First-principles data

formula & system & method & remark & result \\
\hline
Ru/o-Hf0.5Zr0.5O2/Ru stack in short circuit ((111)-oriented Pca2_1 film, (0001)-oriented metal) & film 6 cation planes thick, ordered alloying, hcp Ru at the film's in-plane lattice constant, sharp monodomain, cubic fluorite reference for P, Al monolayer substituting the top electrode's film-side first plane, polarization pointing from the top interface toward the bottom & r2SCAN+rVV10 & not checked against measurements & out-of-plane electric field in the film (negative if it opposes the polarization) 5.7 MV/cm \\
PbTiO3(001) thin-film capacitor (polar tetragonal P4mm phase) with VN(001) electrodes at zero bias (short circuit) & 16 cation planes thick, ending in TiO2 below and PbO above, rock-salt VN strained to fit the film, abrupt single-domain model, polarized toward the top interface & PBEsol on r2SCAN+rVV10 geometries & not checked against measurements; the electrode is strained by up to 5.3%; sensitive to spin; carriers spilled into the film in r2SCAN+rVV10, so barriers and fields reflect a pinned band edge, not the interface & out-of-plane electric field in the film (negative if it opposes the polarization) -0.5 MV/cm \\
short-circuited Pt(111)/wurtzite Al0.67Sc0.33N(0001)/Pt(111) capacitor & 8 cation planes, ordered alloy with zigzag chains of the minority cation, fcc Pt strained to the film, abrupt single-domain model, first metal plane of the top electrode replaced by Ta, polarization pointing away from the top interface & TASK on r2SCAN+rVV10 geometries & not checked against measurements; an electrode reconstructed & out-of-plane electric field in the film (negative if it opposes the polarization) 9.4 MV/cm \\
a shorted capacitor of polar (Pca21) ZrO2 (001) between N-ended HfN(111) electrodes & 8 cation planes thick, rock-salt HfN strained to fit the film, abrupt single-domain model, polarization counted from cubic fluorite & PBEsol on r2SCAN+rVV10 geometries & not checked against measurements; an electrode reconstructed & out-of-plane electric field in the film (negative if it opposes the polarization) 0.9 MV/cm \\
a shorted capacitor of tetragonal (P4mm) PbTiO3 (001) between Al(001) electrodes & 16 cation planes thick, ending in TiO2 below and PbO above, fcc Al strained to fit the film, abrupt single-domain model, polarized toward the top interface & r2SCAN+rVV10 & not checked against measurements; carriers spilled into the film in r2SCAN+rVV10, so barriers and fields reflect a pinned band edge, not the interface & out-of-plane electric field in the film (negative if it opposes the polarization) 1.7 MV/cm \\
a shorted capacitor of wurtzite Al0.67Sc0.33N (0001) between Ti-ended TiN(111) electrodes & 8 cation planes thick, ordered alloy with zigzag chains of the rarer cation, rock-salt TiN strained to fit the film, single domain, with Mg in place of all the outermost cations at its top interface, polarized away from the top interface & PBEsol on r2SCAN+rVV10 geometries & not checked against measurements; the electrode is strained by up to 5.6% & out-of-plane electric field in the film (negative if it opposes the polarization) 0.5 MV/cm \\
shorted Hf0.5Zr0.5O2-based FeCAP (Pca21 phase, (001) orientation) with Ni(001) electrodes & 10 cation layers thick, ordered alloy, fcc Ni strained to match the film, abrupt interfaces, single domain, polarization relative to cubic fluorite & RPBE on r2SCAN+rVV10 geometries & not checked against measurements & out-of-plane electric field in the film (negative if it opposes the polarization) 2.1 MV/cm \\
W/o-Hf0.5Zr0.5O2/W stack in short circuit ((001)-oriented Pca2_1 film, (110)-oriented metal) & thickness 8 cation layers, ordered alloy, in-plane biaxial strain +2%, bcc-W strained to the film's lattice, single domain, abrupt interfaces, cubic fluorite as the polarization reference & LDA on r2SCAN+rVV10 geometries & not checked against measurements & out-of-plane electric field in the film (negative if it opposes the polarization) 3.4 MV/cm \\
shorted thin-film capacitor of wurtzite-structured ZnO(0001) with C-terminated TiC(111) as top and bottom electrodes & 8 cation monolayers, single-domain state, abrupt contacts to rs-TiC strained onto the film & r2SCAN+rVV10 & not checked against measurements; the electrode is strained by up to 5.7%; an electrode reconstructed; sensitive to the k-mesh; a band edge is near the Fermi level in r2SCAN+rVV10, so carriers may spill into the film & out-of-plane electric field in the film (negative if it opposes the polarization) 4.7 MV/cm \\
short-circuited Mo(110)/wurtzite Al0.67Sc0.33N(0001)/Mo(110) capacitor & 8 cation planes thick, ordered alloy with zigzag chains of the rarer cation, bcc Mo strained to fit the film, abrupt single-domain model, with 1/3 N removed for each outermost cation at its top interface, polarized away from the top interface & RPBE on r2SCAN+rVV10 geometries & not checked against measurements & out-of-plane electric field in the film (negative if it opposes the polarization) 3.3 MV/cm \\
short-circuited CoAl(110)/HfO2(001)/CoAl(110) capacitor with a ferroelectric Pca2_1 film & 8 cation layers thick, CsCl-type CoAl strained to match the film, abrupt interfaces, single domain, polarization referenced to cubic fluorite & PBEsol on r2SCAN+rVV10 geometries & not checked against measurements; the electrode is strained by up to 7.3% & out-of-plane electric field in the film (negative if it opposes the polarization) 6.6 MV/cm \\
a shorted capacitor of polar (Pca21) Hf0.5Zr0.5O2 (001) between SrO-ended SrVO3(001) electrodes & 8 cation planes thick, ordered alloy, cubic perovskite SrVO3 strained to fit the film, abrupt single-domain model, polarization counted from cubic fluorite & PBEsol on r2SCAN+rVV10 geometries & not checked against measurements; the electrode is strained by up to 6.8%; sensitive to spin & out-of-plane electric field in the film (negative if it opposes the polarization) 4.2 MV/cm \\
a shorted capacitor of polar (Pca21) Hf0.5Zr0.5O2 (001) on Ti-ended TiN(111) and under Nb-ended NbN(111) & 8 cation planes thick, ordered alloy, rock-salt TiN and rock-salt NbN strained to fit the film, abrupt single-domain model, polarization counted from cubic fluorite, polarized toward the top interface & PBEsol on r2SCAN+rVV10 geometries & not checked against measurements; an electrode reconstructed; a band edge may be pinned at the Fermi level & out-of-plane electric field in the film (negative if it opposes the polarization) -2.3 MV/cm \\
a shorted capacitor of polar (Pca21) HfO2 (001) between Mo(110) electrodes & 8 cation planes thick, bcc Mo strained to fit the film, abrupt single-domain model, polarization counted from cubic fluorite, with 1/2 O removed and 1/2 N added for each outermost cation at its top interface, polarized away from the top interface & LDA on r2SCAN+rVV10 geometries & not checked against measurements & out-of-plane electric field in the film (negative if it opposes the polarization) 1.5 MV/cm \\
wurtzite Al0.86B0.14N(0001) sandwiched between short-circuited Ti(0001) electrodes & monodomain film with 8 cation planes, chemically ordered with the minority cation in zigzag chains, lattice mismatch taken up by straining the hcp Ti & TASK on r2SCAN+rVV10 geometries & not checked against measurements; an electrode reconstructed; an interface reacted & out-of-plane electric field in the film (negative if it opposes the polarization) -0.2 MV/cm \\
a shorted capacitor of polar (Pca21) Hf0.5Zr0.5O2 (001) between W-ended WN(0001) electrodes & 8 cation planes thick, ordered alloy, NiAs-type WN strained to fit the film, abrupt single-domain model, polarization counted from cubic fluorite & PBEsol on r2SCAN+rVV10 geometries & not checked against measurements; the electrode is strained by up to 7.2%; sensitive to spin & out-of-plane electric field in the film (negative if it opposes the polarization) 0.8 MV/cm \\
short-circuited Pt(111)/wurtzite AlN(0001)/Pt(111) capacitor & 8 cation planes thick, fcc Pt strained to fit the film, abrupt single-domain model, with 1/3 N added for each outermost cation at its top interface, polarized away from the top interface & r2SCAN+rVV10 & not checked against measurements; an electrode reconstructed & out-of-plane electric field in the film (negative if it opposes the polarization) 5.3 MV/cm \\
shorted Hf0.5Zr0.5O2-based FeCAP (Pca21 phase, (111) orientation) with Rh(111) electrodes & 10 cation layers thick, ordered alloy, fcc Rh strained to match the film, abrupt interfaces, single domain, polarization relative to cubic fluorite & r2SCAN+rVV10 & not checked against measurements & out-of-plane electric field in the film (negative if it opposes the polarization) 0.4 MV/cm \\
PbZr0.5Ti0.5O3(001) thin-film capacitor (polar tetragonal P4mm phase) with TiN(001) electrodes at zero bias (short circuit) & 17 cation planes thick, ending in PbO, ordered alloy, rock-salt TiN strained to fit the film, abrupt single-domain model & RPBE on r2SCAN+rVV10 geometries & not checked against measurements; the electrode is strained by up to 5.5%; sensitive to spin; a band edge is near the Fermi level in r2SCAN+rVV10, so carriers may spill into the film & out-of-plane electric field in the film (negative if it opposes the polarization) 1.3 MV/cm \\
Zr/o-HfO2/Zr stack in short circuit ((001)-oriented Pca2_1 film, (0001)-oriented metal) & 8-cation-plane film, Zr (hcp) strained to match, abrupt contacts, single-domain state, P vs. cubic fluorite & RPBE on r2SCAN+rVV10 geometries & not checked against measurements; the electrode is strained by up to 7.1%; an electrode reconstructed & out-of-plane electric field in the film (negative if it opposes the polarization) 1.4 MV/cm \\
metal-ferroelectric-metal stack of (001)-oriented P4mm BaTiO3 and Al(001) electrodes at zero bias & 16 cation planes thick, ending in TiO2 below and BaO above, fcc Al strained to fit the film, started as one domain, polarized toward the top interface, polarity named as it started & LDA on r2SCAN+rVV10 geometries & not checked against measurements; the film split into two opposed domains, so its polarization and field are only means; an electrode reconstructed; carriers spilled into the film in r2SCAN+rVV10, so barriers and fields reflect a pinned band edge, not the interface; rough, as the potential in the film isn't linear & out-of-plane electric field in the film (negative if it opposes the polarization) -1.3 MV/cm \\
Mo/o-Hf0.5Zr0.5O2/Mo stack in short circuit ((001)-oriented Pca2_1 film, (110)-oriented metal) & single-domain ordered alloy 8 cation planes thick, atomically sharp interfaces, body-centered cubic molybdenum strained to the film, top contact with lanthanum replacing every outermost cation and 1/2 oxygen removed per replaced cation, polarization measured from cubic fluorite and directed toward that contact & r2SCAN+rVV10 & not checked against measurements & out-of-plane electric field in the film (negative if it opposes the polarization) -0.3 MV/cm \\
a shorted capacitor of tetragonal (P4mm) PbTiO3 (001) on SrO-ended SrRuO3(001) and under Ir(001) & 17 cation planes thick, ending in TiO2, cubic perovskite SrRuO3 and fcc Ir strained to fit the film, abrupt single-domain model, polarized away from the top interface, reached by spontaneous reversal from the opposite polarity & r2SCAN+rVV10 & not checked against measurements; carriers spilled into the film in r2SCAN+rVV10, so barriers and fields reflect a pinned band edge, not the interface & out-of-plane electric field in the film (negative if it opposes the polarization) -2.5 MV/cm \\
HfO2(001) thin-film capacitor (monoclinic P21/c phase, Ir(110) electrodes, short-circuited) & 8 cation monolayers, lattice of the polar phase, twofold axis a pointing along the polar phase's long axis, fcc Ir pseudomorphically strained to the film, abrupt interfaces, one domain & LDA on r2SCAN+rVV10 geometries & not checked against measurements & out-of-plane electric field in the film (magnitude) 0.0 MV/cm \\